Simulation summary

Formula & Space group & System & Theory & Remark & Result \\
\hline
amorphous ternary oxide containing indium and zinc in a mole ratio of 1 to 5 & - & In atom (with a share of the trapped electrons; neighbours O at 2.08, 2.16 and 2.24 Å; nearest metal Zn at 2.68 Å; 1.25 Å from the defect) at an O vacancy (charge 0; the missing O was bonded to 2 In and 2 Zn; nearest metals In at 1.2 Å, Zn at 2.0 Å, In at 2.5 Å, Zn at 2.7 Å and Zn at 3.6 Å) & r²SCAN ΔSCF & not checked against measurements; a learned potential made the glass & XPS chemical shift ΔE$_{b}$ of the In 3d level relative to its mean in the defect-free film -0.29 eV \\
4H-carborundum & - & pair made of a N atom occupying a C lattice site and a S atom occupying a C lattice site, 4H polytype, charge 0, spin 1/2, on the hexagonal site of C and the quasi-cubic site of C, about Cs symmetry, nucleus: Si with 3 C at 1.84 Å and 1 S at 2.33 Å, with the most spin & hybrid DFT (HSE06) & probably depends on the cell's size; the isotropic part lacks core polarization & ²⁹Si isotropic hyperfine coupling constant -61.9 MHz; anisotropic ²⁹Si hyperfine constant b (A∥ = a + 2b) -27.4 MHz \\
pristine (111) facet of Ir & - & ordered monolayer of the sulfonic acid C12H26O3S (R-SO3H → RSO3* + ½ H2, R = dodecyl), grafting density 4.49 molecules/nm², 2 per simulation cell & BEEF-vdW on rev-vdW-DF2 geometries & this kind of calculation missed its lab check; such changes were mostly too negative & ΔWF upon coating -1.80 eV \\
zinc-blende Si$_{0.5}$Ge$_{0.5}$ & F$\bar{4}$3m & pair made of a H interstitial defect and an O interstitial defect, chemically ordered alloy, total spin moment of 0 μ_B in the +1 charge state and 1 μ_B in the 0 charge state, with the +1 state in a metastable geometry & DFT (r2SCAN) & one charge is never the lowest (negative U); one vibration describes it poorly; such values missed their lab check & ħω_eff, charge state q = +1, along the +1/0 configuration coordinate 37 meV; dimensionless Huang–Rhys coupling constant S for the defect relaxing in charge state 0 from its charge +1 geometry 4.0; ħω_eff, charge state q = 0, along the +1/0 configuration coordinate 41 meV; FWHM at 0 K of the luminescence from electron capture by a centre of charge +1 0.03 eV \\
monoclinic HfO2 & P21/c & S on O's site next to Sr on Hf's site, charge +2, on the O site with 3 Hf at 2.04 to 2.14 Å & DFT (r2SCAN) & - & Bader charge on a single O atom at 3.3 Å from the defect centre -1.37 e; Bader charge on a single O atom at 3.4 Å from the defect centre -1.33 e; Bader charge on a single Hf atom at 3.5 Å from the defect centre 2.59 e; Bader charge on a single Hf atom at 3.7 Å from the defect centre 2.60 e; q$_{Bader}$(O) for one atom 4.0 Å from the defect center (lower of 2 distinct values at this distance) -1.33 e; net Bader charge of one oxygen atom located 4.0 Å from the center of the defect, for the higher-valued of 2 kinds of site there -1.26 e \\
(0001)-oriented beta-Si$_{3}$N$_{4}$ with surface concentrations of 6.0 NH$_{2}$/nm2 and 6.0 NH/nm2 & - & reaction N-InMe2* + N2H4 → N-InMe(NHNH2)* + CH4 (co-reactant's ligand exchange; following N-H* + InMe3 → N-InMe2* + CH4; the grafted In is bonded to one N and two NH2 of the surface), 1.50 nm² supercell & rev-vdW-DF2//r²SCAN+rVV10 & not checked against measurements; includes a rearrangement of the surface; other bonds change too & reactant adsorption energy (negative if bound) -0.76 eV \\
gas-phase reaction WOCl4(PH3) → WOCl4 + PH3 & - & - & a collision-limit estimate on ωB97M-V//PBE0-D3(BJ) & not checked against measurements; at the collision or kT/h limit & upper bound on log10(k∞/s⁻¹) at 300 °C 13.1 \\
unhydroxylated α-quartz SiO$_{2}$(0001) terminated by siloxane bridges & - & one impact of a neutral 50 eV Ar atom, θ = 0° from the surface normal, impact parameter b = 1.66 Å (O, top layer) and 1.59 Å (O, depth 0.2 Å), T$_{slab}$ = 0 K, depth = 0 at the topmost host atom, negative above & r²SCAN molecular dynamics & the total energy wasn't well conserved; one trajectory, not a mean & projectile kinetic energy at 28.4 fs 34.13 eV; projectile kinetic energy at 33.5 fs 34.40 eV; projectile kinetic energy at 44.2 fs 20.38 eV; projectile kinetic energy at 51.6 fs 10.40 eV; projectile kinetic energy at 177.1 fs 0.04 eV; projectile kinetic energy at 382.2 fs 0.12 eV \\
the first transition state in the aqueous cleavage of the Si-Ge bond of Si(GeH3)(OH)2-GeH3 (a cluster model of SiGe) by HF & - & 6 further explicit waters, etchant at 1 mol/L, associative path; at this point: Si-F forms & B3LYP-D4/C-PCM & - & r(Si–Ge_leaving) 2.390 Å; magnitude of the unstable-mode frequency 76 cm⁻¹; length of the forming Si–F bond 2.369 Å; forming bond–leaving group bond angle 78 ° \\
Cd substituting for Ti at the (11-21)[1-100] symmetric tilt grain boundary in hcp Ti & - & one Cd atom per 0.25 nm² of boundary, pulled along its normal at 0 K with the lateral lattice held, 36-site bicrystal 5.1 Å across at its narrowest with boundaries 13 Å apart & RPBE & not checked against measurements; a lower structure of the boundary may exist; the cell's two boundaries interact; the boundary hardly binds this guest, so it's unlikely to reach this coverage; usually a few % past an instability & theoretical tensile strength (peak normal stress) 11.2 GPa \\
SnSSe-on-PtSe$_{2}$ bilayer, with the SnSSe layer ordered S-Sn-Se upward, going from AbC AcB to AbC BaC stacking by sliding & - & stacking written from the bottom layer up, anion sites capitalized, lattice mismatch fully accommodated by strain & DFT (LDA) & not checked against measurements; rough, as the gap is nearly or fully closed & change in the vacuum-to-vacuum electric potential difference, top minus bottom -238.0 mV; switchable P_2D (half the absolute change in vertical dipole per area) 1.054 pC/m; E$_{b}$ for sliding out of AbC BaC stacking 30.23 meV per unit cell; sliding barrier per unit area out of AbC BaC stacking 2.568 meV/Å^2; E$_{b}$ for sliding out of AbC AcB stacking 16.48 meV per unit cell; peak interlayer shear stress out of AbC BaC stacking 502 MPa \\
clean β-Ga$_{2}$O$_{3}$(010) & - & reaction NH3 → NH2* + H* (dissociative adsorption), 1.37 nm² surface cell & transition-state theory on ωB97M-V//r²SCAN+rVV10 & r2SCAN+rVV10 missed its lab check on barriers & log10 of the surface reaction rate constant in s⁻¹, starting from the adsorbed state, at 100 °C 3.8; log10 of the surface reaction rate constant in s⁻¹, starting from the adsorbed state, at 200 °C 5.6; log10 of the surface reaction rate constant in s⁻¹, starting from the adsorbed state, at 300 °C 6.8; log10 of the surface reaction rate constant in s⁻¹, starting from the adsorbed state, at 400 °C 7.7 \\
amorphous ternary oxide containing gallium and zinc in a mole ratio of 1 to 1 & - & Ga atom (bonded to 5 O; 2.57 Å from the defect) at interstitial H (charge +1; as a hydroxyl; nearest metals Zn at 2.3 Å, Ga at 2.6 Å, Ga at 2.6 Å, Zn at 2.6 Å and Zn at 2.7 Å) & LAK on r²SCAN geometries & such values missed their lab check; a learned potential made the glass & C_Q (e²qQ/h) of ⁷¹Ga 14.3 MHz \\
interstitial H in non-crystalline In-W oxide of metal ratio In:W = 5:1 & - & mean value over the sites & r²SCAN + transition-state theory & a learned potential made the glass; not checked against measurements; in r2SCAN it would probably ionise first at some sites & log10 k$_{hop}$(100 °C) in s⁻¹, minimum-E$_{a}$ H migration between metal cations, defect charge -1 4.1; log10 k$_{hop}$(250 °C) in s⁻¹, minimum-E$_{a}$ H migration between metal cations, defect charge -1 6.6; log10 k$_{hop}$(400 °C) in s⁻¹, minimum-E$_{a}$ H migration between metal cations, defect charge -1 8.0 \\
F on O's site in amorphous In-Ga oxide (In:Ga = 1:5) & - & at an O site originally bonded to Ga at 1.85 Å, Ga at 1.86 Å, In at 2.18 Å & HISS & a learned potential made the glass; not checked against measurements; one site in one model & Fermi level, counted upwards from the conduction band minimum, at which the ion takes two electrons and parts into a neutral O vacancy and a distant ion (charge +1) -0.08 eV \\
α-aluminum(III) oxide & R$\bar{3}$c & pair made of a C atom occupying an O lattice site and a Zn atom occupying an Al lattice site, minimum-energy configuration at every charge state & DFT (r2SCAN) & the supercell may bias an open shell's anisotropy; not checked against measurements & lowest principal value of the defect elastic dipole, q = +2, Fermi energy at the valence-band maximum (expansion positive) 5.7 eV; intermediate principal component of the defect elastic dipole in charge state +2, Fermi energy at the valence-band maximum, positive for a defect that expands the host 20.9 eV; most positive principal value of the elastic dipole tensor for charge state +2, Fermi level pinned at the VBM (positive for an expansive defect) 25.4 eV \\